Ta₂PbSe [P4/nmm] was studied in DFT-r2SCAN, where its bulk modulus equals 48 GPa.
Sc₃Ti₅Ni₈ [Pm3̄m] was studied in DFT-r2SCAN, where its bulk modulus equals 139 GPa.
Within DFT-r2SCAN, MgMo₂O₄ [I4̄m2] is found to have a bulk modulus of 160 GPa.
Fe₂Se₃ [P3̄m1] was studied in DFT-r2SCAN, where its bulk modulus equals 60 GPa.
Within r2SCAN+rVV10, Tl2Se [P63/mmc] is found to have a bulk modulus of 16 GPa.
HoCr₂O₅ [P2₁/c] was studied in r2SCAN+U, where its bulk modulus equals 178 GPa.
Within DFT-r2SCAN, Zr3Mo5N3 [P4/mmm] is found to have a bulk modulus of 264 GPa.
Within r2SCAN+rVV10, AgSbSe [P-3m1] is found to have a bulk modulus of 45 GPa.
Within DFT-r2SCAN, Sr₂LaTaO₆ [P2₁/c] is found to have a bulk modulus of 134 GPa.
Within DFT-r2SCAN, ThMn2Al2 [I4/mmm] is found to have a bulk modulus of 84 GPa.
Within DFT-r2SCAN, ScFe₃Si₂ [P6/mmm] is found to have a bulk modulus of 151 GPa.
Within r2SCAN+U, Mn₃WO₆ [Pa3̄] is found to have a bulk modulus of 115 GPa.
Y₅Fe₂Ni [P3m1] was studied in DFT-r2SCAN, where its bulk modulus equals 50 GPa.
Within r2SCAN+U, Mg₃Pd₅Ti₃O₁₉ [P1̄] is found to have a bulk modulus of 105 GPa.
Ca9La3Ni3Ti5TaN18 [Fmm2] was studied in DFT-r2SCAN, where its bulk modulus equals 123 GPa.
CeOs₂ [Fd3̄m] was studied in DFT-r2SCAN, where its bulk modulus equals 220 GPa.
K₂CrSe₃ [C2/c] was studied in r2SCAN+rVV10, where its bulk modulus equals 27 GPa.
Within DFT-r2SCAN, Fe24BP11 [P-62m] is found to have a bulk modulus of 220 GPa.
Ni2IrO4 [Immm] was studied in r2SCAN+U, where its bulk modulus equals 151 GPa.
Within DFT-r2SCAN, Co₁₂Rh₃Pt [R3m] is found to have a bulk modulus of 217 GPa.
Within DFT-r2SCAN, AgThNTe [P4/nmm] is found to have a bulk modulus of 76 GPa.
Within DFT-r2SCAN, alpha-MnTe [P63/mmc] is found to have a bulk modulus of 54 GPa. Experimentally, it has a bulk modulus of 54 GPa.
Within r2SCAN+rVV10, La₂GeS [R3̄m] is found to have a bulk modulus of 66 GPa.
Within r2SCAN+U, CrTc₂O₂F₇ [C2] is found to have a bulk modulus of 39 GPa.